* Mo4Ta (space group Fmmm, no. 69), (010) slab, 9.1 Å film: PBE WF 4.57 eV
* Ni2GaBi (space group Pmn21), (100) surface, 4.0 Å film: PBE (remark: doubtful) electronic density of states near the Fermi level (within about 0.2 eV) 0.705 states/eV per atom